Calculations on the reaction Ti(NMe2)4 → Ti(NMe2)3* + NMe2* (Ti(NMe2)4 = tetrakis(dimethylamido)titanium) on pristine Co(0001) (A = 0.84 nm² per cell) with optB88-vdW//r²SCAN+rVV10 (remark: r2SCAN+rVV10 missed its lab check on barriers; crowded by its periodic images; the saddle may be that of another motion) yield an activation barrier (from the adsorbed state) of 0.44 eV and a transition-state energy (relative to the separated reactants) of -1.50 eV.
With rev-vdW-DF2//r²SCAN+rVV10, we obtain for the etch step (*Si)SiF3 + HF(g) + H2O(g) → *SiH + H2O(g) + SiF4(g) (HF breaking the last Si-Si back bond, with H2O as the proton's relay; once the site has reacted with 2 HF) on H-terminated Si<sub>0.5</sub>Ge<sub>0.5</sub>(100)-(2×1) surface with one H per dimer atom (Si site, starting bond distances to F/F/F/Si = 1.58/1.59/1.59/2.33 Å, 1.22 nm² cell) (remark: r2SCAN+rVV10 missed its lab check on barriers; one random arrangement of the alloy) an activation barrier (from the adsorbed state) of 1.21 eV, a transition-state energy (relative to the separated reactants) of 0.51 eV and a reverse barrier (from the adsorbed products) of 2.36 eV.
Calculations on the reaction MoO2Cl* → MoO2* + Cl* (further dissociation; following MoO2Cl2 → MoO2Cl* + Cl*; the grafted Mo is bonded to three Cu of the surface) on pristine Cu(111) surface (A = 0.88 nm² per surface cell) with RPBE//r²SCAN+rVV10 (remark: not checked against measurements) yield an activation barrier of 1.26 eV and a reverse barrier of 0.24 eV.
With r²SCAN+rVV10, we obtain for the etch step NF3(g) → 2 F (each on 1 Hf) + NF (on 1 O) (NF3 breaking its N-F bond) on adsorbate-free amorphous HfO<sub>2</sub> (surface area of 1.19 nm² per cell) (remark: not checked against measurements; one patch of a glass that a learned potential made) an activation barrier (from the adsorbed state) of 0.05 eV, a transition-state energy (relative to the separated reactants) of -0.55 eV, a reverse barrier of 4.50 eV and an overall barrier (largest rise from any state to a later one) of 0.05 eV.
Calculations on the reaction BuCN → C5H8N* + H* (by C-H scission, with the H going to the surface's N; BuCN = pentanenitrile) on bare TiN(100) (1.16 nm² cell) with r²SCAN+rVV10 (remark: this method missed its lab check on barriers) yield an activation barrier (from the adsorbed state) of 1.15 eV and a transition-state energy (relative to the separated reactants) of 0.09 eV.
With ωB97M-V//r²SCAN+rVV10, we obtain for the ligand transfer F* + AlCl(CH3)2 → Cl* + AlF(CH3)2, which hands Cl to a top Ga atom (originally bonded to 5 F) on (01-12) GaF<sub>3</sub> at the fivefold site (surface area of 2.01 nm² per cell) (remark: r2SCAN+rVV10 missed its lab check on barriers; no saddle was found; the ligand ends on another atom) an activation barrier (from the adsorbed state) of 1.79 eV.
Calculations on the reaction H* + H* → H2(g) (recombinative desorption) at the two atoms of one dimer (Ge-H and Ge-H) on otherwise clean Ge(001)-2x1 strained in plane by +1.5% (A = 2.64 nm² per surface cell) with HSE06-D3(BJ)//r²SCAN+rVV10 (remark: r2SCAN+rVV10 missed its lab check on barriers) yield an activation barrier of 2.01 eV and a reverse barrier (from the adsorbed products) of 0.89 eV.
With RPBE//r²SCAN+rVV10, we obtain for the reaction H2O(g) → OH* + H* (dissociative adsorption; OH goes to the In atom and H to the P atom) at two top atoms that surface each other across a trough (bare In and bare P) on bare (110) face of InP (in-plane supercell area of 1.47 nm²) (remark: r2SCAN+rVV10 missed its lab check on barriers) an activation barrier (from the adsorbed state) of 0.84 eV, a transition-state energy (relative to the separated reactants) of 0.36 eV and a reverse barrier of 0.19 eV.
With r²SCAN+rVV10, we obtain for the reaction HfCl4 → HfCl3* + Cl* (dissociative adsorption) on InAs(110) clean surface (A = 1.57 nm² per surface cell) (remark: this method missed its lab check on barriers) an activation barrier (from the adsorbed state) of 0.54 eV, a transition-state energy (relative to the separated reactants) of -0.70 eV, a reverse barrier of 0.12 eV and an overall barrier (largest rise from any state to a later one) of 0.54 eV.
Calculations on the reaction Ru(EtCp)2 → C14H17Ru* + H* (by C-H scission; Ru(EtCp)2 = bis(ethylcyclopentadienyl)ruthenium) on bare W(110) (1.13 nm² cell) with RPBE//r²SCAN+rVV10 (remark: r2SCAN+rVV10 missed its lab check on barriers; crowded by its periodic images; the adsorbed molecule has a nearly broken bond) yield an activation barrier (from the adsorbed state) of 0.33 eV.
Calculations on the reaction N-Hf(NEtMe)3* + N2H4 → N-Hf(NEtMe)2(NHNH2)* + HNEtMe (co-reactant's ligand exchange; following N-H* + Hf(NEtMe)4 → N-Hf(NEtMe)3* + HNEtMe; the grafted Hf is bonded to one NH and one NH2 of the surface) on β-Si<sub>3</sub>N<sub>4</sub>(0001) with mixed NH<sub>2</sub> (6.0 per nm²) and NH (6.0 per nm²) termination (A = 1.50 nm² per surface cell) with rev-vdW-DF2//r²SCAN+rVV10 (remark: r2SCAN+rVV10 missed its lab check on barriers; a higher saddle may lie on the way) yield an activation barrier (from the adsorbed state) of 1.04 eV, a transition-state energy (relative to the separated reactants) of 0.29 eV and a reverse barrier (from the adsorbed products) of 0.54 eV.
With HSE06-D3(BJ)//r²SCAN+rVV10, we obtain for the reaction Ge (adatom) + Ga (top layer) → Ge (top layer) + Ga (adatom) (an adatom's exchange into the top layer) on GaN(11-20) clean surface (A = 1.14 nm² per surface cell) (remark: not checked against measurements) an activation barrier of 1.32 eV, a reverse barrier of 1.88 eV and an overall barrier (largest rise from any state to a later one) of 1.32 eV.